{"compound": "monoclinic HfO2", "space_group": "P21/c", "system": "Ba on Hf's site next to Nb on Hf's site, charge 0, spin 1/2, about C1 symmetry, nucleus: O with 1 O at 2.04 Å and 4 Hf at 2.13 to 2.77 Å, with the most spin", "method": "PBEsol on HSE06 geometries", "remark": "this charge is never the stable one", "¹⁷O A_iso [MHz]": -60.5, "anisotropic ¹⁷O hyperfine coupling constant b (A∥ = a + 2b) [MHz]": -76.3, "electric quadrupole interaction constant eQV_zz/h of O-17 [MHz]": -6.17, "Voronoi atomic spin population ρ [electrons]": 0.476}
{"compound": "α-Al2O3", "space_group": "R-3c", "system": "C on Al's site next to Zr on Al's site, charge +1, spin 1/2, about C3 symmetry, nucleus: O with 1 C at 1.39 Å and 3 Al at 1.96 to 2.21 Å, 1.39 Å from the atom with the most spin, mean of 3 alike", "method": "PBEsol on HSE06 geometries", "remark": "this charge is never the stable one", "¹⁷O A_iso [MHz]": -31.8, "anisotropic ¹⁷O hyperfine coupling constant b (A∥ = a + 2b) [MHz]": -12.3, "electric quadrupole interaction constant eQV_zz/h of O-17 [MHz]": -8.70, "Voronoi atomic spin population ρ [electrons]": 0.070}